Simulation summary

Q: What does r2SCAN+rVV10 give for the (100) surface of Cu2MgSnTe4 (P-42m) (ending in half a plane of CuSn over 2 Te)?
A: The isotropic part of the surface stress tensor (positive for tension) is 0.8 N/m.

Q: What does r2SCAN with HSE06 band edges give for the point defect V_Ga in Ga4TiO8 (C2/m, no. 12) (4i site at (0.46, 0, 0.29))?
A: The number of unpaired spins in charge state -2 is 1 and the number of unpaired spins in charge state -3 is 0.00.

Q: What does DFT-HSE06 give for Fe_i diffusion in rutile SnO2 (+3 charge state, unpaired electrons: 5)?
A: The migration barrier height along [0 0 1] is 0.24 eV.

Task: estimate the DFT-r2SCAN result for the (01-12) surface of Ba2SrTeO6 (R-3) (ending in 2 O over SrTe and, on the other side, ending in O over 2 Ba).
Answer: mean specific surface energy 1.01 J/m², offset of occupied surface levels above the VB edge 0.63 eV, unoccupied surface-state position below the conduction band edge 1.59 eV and average of the principal surface stresses (mean of both faces, tension positive) 0.8 N/m

Task: estimate the DFT-r2SCAN result for the (11-20) surface of BaIr2In9 (P6/mmm) (ending in 2 In over BaIr2In3).
Answer: electron work function 3.76 eV

Task: estimate the r2SCAN+U result for the (10-1) Ca2CrNbO6 surface (P2_1/c, no. 14) (terminated by 2 O over O, from the bulk band edges).
Answer: ionization potential 5.45 eV

Task: estimate the DFT-r2SCAN result for the (001) Sr2NbN3 surface (C2/c, no. 15) (terminated by N over Sr).
Answer: surface energy per unit area 0.97 J/m²

Task: estimate the r2SCAN+rVV10 with HSE06 band edges result for the point defect V_Cu in CuGa2AsTe2 (I-4m2, no. 119).
Answer: ε(0/−) − Ev 0.03 eV and Ec − ε(0/−) 0.91 eV

Q: What does DFT-HSE06 give for a randomly mixed alloy of ZnxSn1−xO (x = 0.633) (P6_3mc, no. 186) (remark: The cell didn't keep the structure that is given, since its atoms moved up to 1.8 Å from their sites, the atoms of one kind of site moved 0.42 Å together and it was strained by 6%, so its values are those of a distorted form)?
A: The calculated band gap in the presence of spin-orbit coupling is 1.89 eV.

Q: What does r2SCAN+rVV10 with HSE06 band edges give for the point defect V_Te in CsNaTe (P4/nmm, no. 129) (remark: further charges may be stable)?
A: The ZPL energy for electron capture by the +2 charge state is 1.87 eV, the relaxation energy E_rel (electron capture, initial charge +2) is 0.48 eV, the average phonon energy ⟨ħω⟩ for electron trapping at a defect of charge +2 is 15 meV, the Huang–Rhys factor (lower bound) for electron capture in the +2 charge state is 31.8, the classical barrier height Eb for radiationless electron capture at defect charge +2 is 1.02 eV and the emission peak energy for radiative electron capture in charge state +2 is 1.39 eV.

Q: What does r2SCAN with HSE06 band edges give for the point defect Al_Sn in ordered Sn0.25Ge0.75O2 (Immm, no. 71) (remark: further charges may be stable)?
A: The ε(0/−) − Ev is 0.98 eV and the Ec − ε(0/−) is 2.30 eV.

Task: estimate the DFT-HSE06 result for the (10-11) Mg2ZnO3 surface (P-3m1, no. 164) (terminated by half a layer of Zn over O, from the bulk band edges).
Answer: ionization potential 5.97 eV

Task: estimate the DFT-r2SCAN result for the (221) Sr3ZnO4 surface (Cmmm, no. 65) (terminated by O over 2 Sr, from the bulk band edges).
Answer: conduction band minimum below the vacuum level 1.21 eV

Q: What does r2SCAN+rVV10 with HSE06 band edges give for the point defect Sb_i in orthorhombic Sb2S3 (growth conditions most conducive to defect formation)?
A: The defect formation energy with EF halfway between the VBM and CBM is 1.60 eV.

Q: What does r2SCAN with HSE06 band edges give for the point defect H_i in BaHf(BO3)2 (R-3c, no. 167)?
A: The ε(+/−) − Ev is 3.50 eV and the Ec − ε(+/−) is 3.10 eV.

Task: estimate the r2SCAN with HSE06 band edges result for the point defect Mg_Al in calcium ferrite-type MgAl2O4 (4c position, (x, y, z) = (0.06, 0.25, 0.38)) (remark: further charges may be stable).
Answer: ZPL energy for electron capture by the 0 charge state 5.60 eV, relaxation energy E_rel (electron capture, initial charge 0) 1.96 eV, average phonon energy ⟨ħω⟩ for electron trapping at a defect of charge 0 75 meV, Huang–Rhys factor (lower bound) for electron capture in the 0 charge state 26.1, classical barrier height Eb for radiationless electron capture at defect charge 0 1.69 eV and emission peak energy for radiative electron capture in charge state 0 3.64 eV

Task: estimate the DFT-r2SCAN result for the (010) BaSrLaBiO6 surface (P-1, no. 2) (terminated by O over O and Sr, from the bulk band edges).
Answer: conduction band minimum below the vacuum level 3.40 eV

Task: estimate the r2SCAN+rVV10 with HSE06 band edges result for the point defect Se_i in BiSb3Se6 (P2_1/m, no. 11) (growth conditions most conducive to defect formation) (remark: further charges may be stable).
Answer: defect formation energy with EF halfway between the VBM and CBM 0.80 eV

Q: What does DFT-r2SCAN give for the (100) Heusler MgNi2Sb surface (terminated by half a layer of MgSb over 2 Ni)?
A: The electron work function is 3.90 eV.

Task: estimate the r2SCAN with HSE06 band edges result for the point defect V_O in Bi2P4O13 (C2/c, no. 15) (8f position, fractional coordinates 0.11, 0.49, 0.39, synthesis conditions most favouring the defect).
Answer: formation energy in the +2 charge state with the Fermi level at the valence band maximum -4.92 eV, formation energy in the +1 charge state with the Fermi level at the valence band maximum -1.02 eV, formation energy in the 0 charge state with the Fermi level at the valence band maximum 1.08 eV, formation energy in the -1 charge state with the Fermi level at the valence band maximum 6.02 eV and formation energy in the -2 charge state with the Fermi level at the valence band maximum 12.09 eV

Q: What does DFT-HSE06 give for the (010) surface of BiScO4 (Cmmm) (ending in O over BiScO2, from the bulk band edges)?
A: The conduction band minimum below the vacuum level is 6.86 eV.

Q: What does r2SCAN with HSE06 band edges give for the point defect Sr_i in cubic perovskite SrSiO3 (remark: further charges may be stable)?
A: The number of unpaired spins in charge state +2 is 0.00 and the number of unpaired spins in charge state +1 is 1.

Task: estimate the DFT-r2SCAN result for a random alloy of Cr2.25Ta0.75B4 (Immm).
Answer: enthalpy of formation -0.45 eV/atom

Task: estimate the r2SCAN with HSE06 band edges result for the point defect V_Sm in RbSmO2 (R-3m, no. 166).
Answer: ZPL energy for electron capture by the -2 charge state 3.04 eV, relaxation energy E_rel (electron capture, initial charge -2) 1.02 eV, average phonon energy ⟨ħω⟩ for electron trapping at a defect of charge -2 35 meV, Huang–Rhys factor (lower bound) for electron capture in the -2 charge state 29.0, classical barrier height Eb for radiationless electron capture at defect charge -2 1.00 eV and emission peak energy for radiative electron capture in charge state -2 2.02 eV

Q: What does r2SCAN with HSE06 band edges give for the point defect As_Se in RuMo2Se4 (P-1, no. 2) (Wyckoff 2i, x = 0.12, y = 0.28, z = 0.88, growth conditions giving the defect its lowest formation energy)?
A: The formation energy in the 0 charge state with the Fermi level at the valence band maximum is 0.96 eV and the formation energy in the -1 charge state with the Fermi level at the valence band maximum is 1.12 eV.

Task: estimate the r2SCAN+rVV10 with HSE06 band edges result for the point defect Li_Cd in ordered Hg0.5Cd0.5Te0.5Se0.5 (R3m, no. 160) (growth conditions most conducive to defect formation).
Answer: formation energy in the 0 charge state with the Fermi level at the valence band maximum 0.35 eV and formation energy in the -1 charge state with the Fermi level at the valence band maximum 0.38 eV

Q: What does r2SCAN with HSE06 band edges give for the point defect Te_In in In6TeO12 (R-3, no. 148) (growth conditions most conducive to defect formation) (remark: further charges may be stable)?
A: The formation energy in the +3 charge state with the Fermi level at the valence band maximum is -5.61 eV, the formation energy in the +2 charge state with the Fermi level at the valence band maximum is -3.68 eV and the formation energy in the +1 charge state with the Fermi level at the valence band maximum is -1.91 eV.

Q: What does DFT-r2SCAN give for the (210) Zn2SiO4-III surface (terminated by O over Zn and O)?
A: The surface energy per unit area is 0.82 J/m².

Q: What does DFT-r2SCAN give for the (0001) Cu3VSeS3 surface (R3m, no. 160) (terminated by 3 Cu over SeS3, from the bulk band edges)?
A: The ionization potential is 5.89 eV.

Q: What does r2SCAN+U give for the (110) cubic RbNiF3 surface (Pm-3m, no. 221) (terminated by half a layer of F over RbNiF)?
A: The Ni magnetic moment (topmost sites, within atomic spheres) is 1.67 μ_B.

Q: What does DFT-HSE06 give for the point defect C_O in HfMo2O8 (P-31c, no. 163) (12i site at (0.05, 0.36, 0.8))?
A: The ε(4+/3+) − Ev is 2.22 eV, the Ec − ε(4+/3+) is 2.44 eV, the ε(0/2−) − Ev is 3.85 eV and the Ec − ε(0/2−) is 0.82 eV.

Task: estimate the DFT-r2SCAN result for the (10-1) Ta3S5 surface (P1, no. 1) (terminated by half a layer of Ta over 5 S).
Answer: mean specific surface energy 0.72 J/m² and average of the principal surface stresses (mean of both faces, tension positive) -0.6 N/m